DFT results

At the r²SCAN level, the (112̄0) facet of Chevrel-phase Mo₃S₄ shows a vacuum work function of 5.5 eV.

At the r²SCAN level, the (01-11) surface of ScAsO3 (R3m) shows a surface energy σ of 0.9 J/m².

According to r²SCAN, La2PtZn (P21/m) has a cell volume per atom of 26 Å³/atom.

According to Boltzmann equation in r2SCAN, benitoite-type BaO₉Si₄ has a relative coherence contribution to the lattice thermal conductivity at 300 K (BTE, r2SCAN) of 11.21 %, a κ_L anisotropy (max/min) at 300 K from the r²SCAN phonon BTE of 2.63, a worst-direction phonon thermal conductivity k_ph at 300 K (Boltzmann transport, r2SCAN) of 3.39 W/mK, a mean phonon Γ/ω at 300 K (r2SCAN BTE) of 1.33 % and an average κ_L (r2SCAN, 300 K) of 5.22 W/mK.

According to r²SCAN, PRuSc (Pnma) (spin-orbit: if heavy) has a phonon-limited resistivity at 300 K along the most conductive direction (r2SCAN, with any spin-orbit correction) of 50.02 μΩ-cm, a ρ_max/ρ_min over directions (r2SCAN, SOC-corrected where applicable) of 1.45, an electrical resistivity due to phonon scattering at 77 K in the Ziman approximation, using r2SCAN with any correction for spin-orbit interaction of 6.36 μΩ-cm, a (1/ρ)(dρ/dT) of the phonon-limited resistivity at 300 K in r2SCAN with any SOC correction of 0.396 % per K, a τ_Drude (300 K, r2SCAN, SOC-corrected where applicable) of 14.9 fs and an unscreened free-carrier plasma energy (r2SCAN meta-GGA, any SOC correction included) of 2.30 eV.

At the r²SCAN level, the (301) facet of filled skutterudite As₁₂Fe₄La shows a surface energy σ of 1.2 J/m².

At the r²SCAN level, MgRh₄Sc₃ (Im3̄m) shows a modulus of rigidity of 67 GPa and an elastic modulus of 173 GPa.

Experimentally, Ga2Te3 (sphalerite, F-43m) has a band gap of 1.35 eV (298 K). According to HSE06+D3, Ga₂Te₃ (Cc) has a calculated band gap of 1.3 eV.

According to r2SCAN, for the best-conducting or the mean polarisation, PdTe₅ (P2/m) (remark: above a zero of ε1 at 6.12 eV that is too damped to count) has a lowest plasmon excitation energy (polarization-averaged or polarized along the best-conducting direction) of 17.15 eV.

At the HSE06 level, AlK₂NaP₂ (Ibam) shows a calculated E_g^dir of 2.64 eV.

According to PBEsol, the (112̄1) facet of Co₂Hf₃In₃ (P6̄2m) (spin polarisation off) has a surface energy σ of 1.6 J/m².

At the phonons alone in r2SCAN, at 300 K level, Dy4S3 (R-3m) shows an electron MFP at 300 K from r²SCAN of 6.7 nm.

According to Boltzmann equation in PET-MAD, on a structure that the potential relaxed and DFT didn't, Mg3ZnS4 (Pmn21) (temperature: 300) has a mean phonon thermal conductivity κ_ph at 300 K from the Peierls-Boltzmann equation with a learned interatomic potential of 15.30 W/mK, a BTE-calculated κ_latt in the direction of easiest heat flow at 300 K (ML interatomic potential) of 16.12 W/mK, a lowest directional lattice thermal conductivity at 300 K from the Boltzmann transport equation with a machine-learning interatomic potential of 13.83 W/mK, a κ_L,max/κ_L,min at 300 K (MLIP, BTE) of 1.17, an isotropic average of κ_l at 300 K in the absence of isotopic disorder (MLFF-based Boltzmann transport calculation) of 16.06 W/mK and a MLIP-BTE average phonon linewidth normalized by frequency at 300 K of 0.73 %.

According to AMSET without the carriers' screening of phonons (r2SCAN's bands fitted to HSE06's, with spin-orbit coupling), cubic pyrochlore Ge₂O₇Y₂ has an electron mobility at 900 K (AMSET) of 13 cm2/V·s, a (S²σ)_max (n-type, T = 900 K, AMSET) of 2.5 μW/(cm K²), an AMSET thermopower at n = 10¹⁹ cm⁻³ and T = 900 K of -280 μV K⁻¹, a maximum figure of merit zT under electron doping at 900 K using an assumed lattice thermal conductivity of 0.19, an AMSET-calculated n-type mobility at 900 K along the axis with the second-highest mobility of 13 cm2/V·s and a 1/τ_POP (electrons, pure crystal, 900 K) of 363.8 per ps.

At the G0W0 with spin-orbit coupling level, ordered CdSn₀.₅Ge₀.₅P₂ (I4̄) shows a calculated band gap of 1.4 eV.

At the r²SCAN level, D022 NbPd₃ (I4/mmm) shows a calculated band gap of 0.0 eV.